sulvanite-type Cu3Se4Ta, neutral Se vacancy (V(Se)), 32-atom supercell, referenced to the pure elements by DFT (PBEsol) => E_f 3.9 eV